crystal & space group & functional & result \\
\hline
Sr2Ta2O7 & Cmcm, orthorhombic & r2SCAN meta-GGA & hole effective mass along [001] 1.3 m0; effective mass of holes in the b direction 3.5 m0; a-axis hole effective mass 36 m0 \\
C16H16BeN2O3 & P-1, triclinic & r²SCAN+rVV10 & hole effective mass at 3° from the b axis 4.4 m0; hole mass along an axis tilted 20° from [111] 25 m0 \\
Tl3Pr2DyTe6 & C2/m, monoclinic & r²SCAN+rVV10 & mh* (2° from c*) 0.19 m0; hole effective mass perpendicular to that direction 0.25 m0 \\
C10H24N2NiO6 & C2 & r²SCAN+rVV10 & effective mass of holes in the b direction 3.5 m0; a-axis hole effective mass 6.9 m0 \\
RaSrCuO3 & C2/m, monoclinic & r2SCAN meta-GGA & effective mass of holes in the b direction 0.26 m0; hole mass 17° off the bc-plane normal 12 m0 \\
NaMoO2(AsO4) & Pca2_1, orthorhombic & r2SCAN meta-GGA & effective mass of holes in the b direction 4.3 m0; hole effective mass along [001] 11 m0; a-axis hole effective mass 29 m0 \\
NH4FeBP2O8(OH) & P21/c & r²SCAN+U & mh* (6° from c*) 2.2 m0; hole effective mass mh* at 6° from [100] 16 m0; effective mass of holes in the b direction 21 m0 \\
Ba4U3O10 & C2, monoclinic & r²SCAN+U & a-axis hole effective mass 1.3 m0; effective mass of holes in the b direction 2.8 m0; effective hole mass along the ab-plane normal 12 m0 \\
K2ReI4Cl2 & C2/m & r²SCAN+rVV10 & hole effective mass along a* 1.1 m0; hole effective mass along [001] 2.5 m0; effective mass of holes in the b direction 2.5 m0 \\
CuP4Se3I & Cmce, orthorhombic & r²SCAN+rVV10 & a-axis hole effective mass 0.75 m0; effective mass of holes in the b direction 2.0 m0; hole effective mass along [001] 2.2 m0 \\
ordered Ba0.5Sr0.5F2 & P4/mmm, tetragonal & r2SCAN meta-GGA & valence-band hole effective mass within the ab plane 4.0 m0; hole effective mass along [001] 2.8 m0 \\
Ca3Th2ZrN6 & C2/m, monoclinic & r2SCAN meta-GGA & effective mass of holes in the b direction 1.4 m0; mh* (18° from c*) 2.4 m0; hole effective mass mh* at 18° from [100] 5.7 m0 \\
YCl4 & C2/m, monoclinic & r²SCAN+rVV10 & a-axis hole effective mass 22 m0 \\
C7H12AlBCl6N2 & P2_1, monoclinic & r²SCAN+rVV10 & hole effective mass mh* at 2° from [100] 25 m0 \\
W3MoTe4Se4 & P-6m2, hexagonal & r²SCAN+rVV10 & valence-band hole effective mass within the ab plane 0.55 m0; hole effective mass along [001] 7.9 m0 \\
KLuGe2O6 & C2/c, monoclinic & r2SCAN meta-GGA & hole mass along an axis tilted 16° from [10−1] 2.6 m0; effective mass of holes in the b direction 3.1 m0; hole mass along an axis tilted 18° from [101] 8.8 m0 \\